At the r²SCAN level, Ba4NaGe2ON5 (space group P-1) shows a V/N of 18.8 Å³/atom.

At the HSE06 level, MgSb2Te2Se2 (space group R-3m) shows a computed band gap of 0.66 eV.

According to isotropic Eliashberg theory in r2SCAN, LiIn3Se4 (space group Pm-3m) has a superconducting T_c within the isotropic approximation to Eliashberg theory of 1.3 K.

According to r2SCAN+rVV10, Be2CuNi (space group Fm-3m) has a theoretical density of 6.43 g/cm^3, a decomposition energy ΔE_d (compound minus competing phases) of 26 meV atom⁻¹, a cohesive energy of the solid of 4.46 eV/atom and a N(E_F) of 0.36 per eV per atom.